First-principles data

| Compound | Symmetry | Case | Theory | Local magnetic moment on N [μ_B] |
|---|---|---|---|---|
| cobalt metal (Co) | Fm-3m | N–N interstitial–interstitial complex, 108-site supercell, N–N distance 4.96 Å, no shared host neighbors, each N coordinated by 6 Co | r2SCAN | 0.03 |